Calculated properties

When CsMnFeS3 (C222_1) is calculated with HSE06, the calculated band gap is 1.78 eV.
When CuNi3O4 (I4/mmm) is calculated with r2SCAN, the volume per atom is 9.1 Å³/atom.
When Gd2C (R-3m) is calculated with r2SCAN, the crystal density is 7.67 g/cm3, the formation energy ΔEcp relative to the most competing phases is -108 meV atom⁻¹, the cohesive energy (E_coh) is 5.55 eV per atom and the electronic DOS g(EF) is 0.35 per eV per atom.
We ran r²SCAN+D4 on (H2SO4)(N3S4)(HSO4) (P1) and found that its heat of formation is -0.65 eV per atom.
When B20 manganese monosilicide is calculated with PBE, the largest site-resolved magnetic moment is 0.99 Bohr magnetons, the Js is 0.50 T, the absolute spin polarisation at the Fermi level is 65 % and the energy of the lowest non-ferromagnetic order relative to the ferromagnetic state is 27 meV per magnetic atom. In experiments on it, the ordered moment is 0.4 μB (cubic B20, for Mn, helimagnetic ordered state) and the saturation magnetisation is 0.188 T (field-induced saturation, low temperature).
When Ir6Sn5B2 (P-62m) is calculated with PBE, the total magnetic moment per atom is 0.00 Bohr magnetons per atom.
We ran PBE on Th2RuSi3 (Fmmm) and found that its total magnetic moment per atom is 0.00 Bohr magnetons per atom.
When Co6H (P-31m) is calculated with r2SCAN, the largest site-resolved magnetic moment is 1.79 Bohr magnetons, the Js is 1.84 T, the absolute spin polarisation at the Fermi level is 65 % and the energy of the lowest non-ferromagnetic order relative to the ferromagnetic state is 137 meV per magnetic atom.